Computed values

With HSE06, we obtain for trigonal Mg3HgZn4Te8 in P3m1 a calculated max. energy gap near E_F of 1.461 eV and a calculated HOMO-LUMO gap of 1.461 eV.

Calculations on indium-site lead (Pb_{In}) (site 2 of 3) in orthorhombic In2PAs in I2_12_12_1 (1 of 16 replaced) with HSE06 yield a calculated max. energy gap near E_F of 0.318 eV and a calculated HOMO-LUMO gap of 0.000 eV.